Computed values

At the r²SCAN level, Al₃AsS₃ in No. 160 shows a V/N of 20.0 Å3/atom.

At the vdW-DF level, PdNi₂TaTi₂Ge₃ in No. 38 (+1.5% biaxial strain in the (001) plane) shows a V/N of 15.7 Å3/atom.

At the GGA-PBE level, VWSi4 in Cmmm shows a V/N of 13.4 Å3/atom.

According to r²SCAN, indium gallium aluminum nitride (InGa₃Al₂N₆) in No. 8 (+2% biaxial strain in the (001) plane) has a V/N of 12.0 Å3/atom.